Relaxed structures from a DFT study of the aqueous cleavage of the Si-O bond of Si(OSiH3)(OH)F-OSiH3 (a cluster model of SiO2) by water (helped by NH3); 3 further explicit waters

They can include metastable forms and fragments. Learned potentials proposed many of the starting structures.

The reactants' complex (1 F, 18 H, 1 N, 7 O and 3 Si atoms, singlet), relaxed in B3LYP-D4 in a continuum of water:
30
pbc="F F F"
O -0.095 -0.154 0.761
Si 0.159 0.807 1.986
F -0.17 0.08 3.399
O 1.71 1.294 2.136
Si 3.203 1.186 1.445
O -0.788 2.136 1.996
Si -1.865 3.016 1.112
O 0.248 0.969 -1.669
N -2.395 -1.021 -0.316
O 0.342 -3.26 -2.149
O 1.514 -2.13 0.04
O -1.194 -1.075 -2.895
H -0.64 -1.873 -2.72
H 3.085 1.172 -0.033
H 3.988 2.366 1.875
H 3.88 -0.053 1.898
H -2.764 3.721 2.055
H -1.14 4.006 0.281
H -2.658 2.122 0.235
H 1.201 1.02 -1.835
H 0.167 0.572 -0.76
H -2.701 -1.932 0.037
H -2.128 -1.1 -1.324
H -3.159 -0.346 -0.21
H 0.799 -2.887 -1.35
H 1.056 -3.501 -2.758
H 1.592 -2.734 0.793
H 0.913 -1.393 0.354
H -1.532 -0.682 0.211
H -0.63 -0.324 -2.596

The products' complex (1 F, 18 H, 1 N, 7 O and 3 Si atoms, singlet), relaxed in B3LYP-D4 in a continuum of water:
30
pbc="F F F"
O -0.875 -1.148 -1.97
Si -0.637 -1.539 -0.403
F -0.645 -3.164 -0.329
O -1.989 -1.132 0.423
Si -3.113 0.051 0.633
O 0.965 -1.003 2.824
Si -0.413 -0.687 3.667
O 2.911 -0.719 -1.187
N 0.81 1.762 0.42
O 0.69 -0.962 0.241
O 0.53 2.512 -2.291
O 1.258 0.009 -3.181
H -0.115 -0.766 -2.478
H -4.114 -0.006 -0.461
H -2.461 1.383 0.628
H -3.784 -0.175 1.933
H -0.022 -0.482 5.083
H -1.09 0.538 3.164
H -1.384 -1.811 3.593
H 3.349 -1.579 -1.269
H 2.111 -0.881 -0.606
H 0.685 2.127 -0.553
H 1.709 2.078 0.797
H 0.055 2.11 1.02
H 0.78 0.703 0.39
H 0.887 -1.025 1.816
H 0.774 1.651 -2.708
H -0.394 2.66 -2.544
H 1.987 -0.283 -2.57
H 1.537 -0.222 -4.08

An intermediate (1 F, 18 H, 1 N, 7 O and 3 Si atoms, singlet), relaxed in B3LYP-D4 in a continuum of water:
30
pbc="F F F"
O -1.149 0.542 -0.859
Si 0.496 0.667 -0.498
F 0.14 2.137 0.311
O 1.497 1.447 -1.584
Si 1.968 3 -1.834
O 0.806 -0.9 -1.272
Si 1.747 -1.278 -2.559
O -3.263 0.78 0.813
N -1.977 -1.399 2.135
O 0.048 0.151 3.42
O -0.646 -2.808 0.04
O 1.156 0.105 0.951
H -1.354 -0.249 -1.377
H 2.884 2.994 -3.001
H 0.812 3.879 -2.142
H 2.695 3.548 -0.662
H 3.18 -0.958 -2.331
H 1.634 -2.746 -2.766
H 1.305 -0.604 -3.807
H -2.489 0.816 0.195
H -3.205 1.591 1.339
H -1.489 -1.942 1.387
H -2.575 -0.664 1.699
H -2.549 -2.028 2.706
H -1.271 -0.915 2.731
H -0.276 1.036 3.644
H -0.035 -3.483 0.371
H -0.079 -2.171 -0.462
H 1.503 -0.796 0.873
H 0.487 0.25 2.537
